Simulation summary

crystal  case  functional  remark  result
clean m-HfO₂(1̄11)  N atom (in C6H18N3Sn; bonded to 2 C and Sn, and to Hf of the surface; one of 2 alike) of the adsorbed product of the step Sn(NMe2)4 → Sn(NMe2)3* + NMe2*, adsorbate coverage of 0.76 per nm²  r²SCAN ΔSCF on r²SCAN+rVV10 geometries  its lab check passed, but had no case like this; the product may have lower forms  binding energy Eb of the nitrogen 1s level with respect to the vacuum level of the surface without adsorbates (calibrated to one measured line) 404.02 eV
adsorbate-free β-Si₃N₄(0001)  surface N atom (bonded to 2 Si, and to Si of the adsorbate; 0.2 Å below the adsorbate-free surface's top heavy atom; N-Si 1.73 to 1.74 Å, N-adsorbate Si 1.76 Å) beside reacted Si2H6 (split into SiH2 (on N and Si), H (on Si) and SiH3 (on N and Si)), adsorbate coverage of 0.67 per nm²  PBEsol ΔSCF on r²SCAN+rVV10 geometries  its lab check passed, but had no case like this; the surface is metastable, as it has a lower form; other products may be lower  binding energy Eb of the nitrogen 1s level with respect to the vacuum level of the surface without adsorbates (calibrated to one measured line) 403.15 eV; N 1s CLS relative to the substrate component 0.33 eV